Simulation summary

Task: estimate the r2SCAN+U result for AgF6NiSr (P2_1/c).
Answer: Pugh ratio (K/G) 3.24, longitudinal wave velocity 4.44 km s⁻¹, transverse speed of sound 2.08 km s⁻¹, average sound velocity 2.34 km s⁻¹, Debye temperature T_D 290 K and minimal lattice thermal conductivity (k_min) 0.83 W/(m K)

Task: estimate the DFT (r2SCAN) result for Ir3Mn (I4/mmm).
Answer: reflectivity (450 nm) 68 %, reflectivity (550 nm) 66 %, reflectivity (633 nm) 66 % and reflectivity (650 nm) 66 %

Q: What does r2SCAN+rVV10 give for Pt2RbTe3 (R-3m)?
A: The Pt–Te nearest-neighbor distance is 2.62 Å and the Rb–Pt nearest-neighbor distance is 3.41 Å.

Q: What does DFT (r2SCAN) give for Al3C3Ta4W2 (C2/c)?
A: The number of electrons in occupied 5d states per Ta atom is 4.0, the normalized first moment of the occupied Ta 5d projected density of states about E_F is -3.78 eV, the number of electrons in occupied 5d states per W atom is 4.9, the normalized first moment of the occupied W 5d projected density of states about E_F is -3.74 eV, the number of electrons in occupied 3p states per Al atom is 2.2 and the normalized first moment of the occupied Al 3p projected density of states about E_F is -3.85 eV.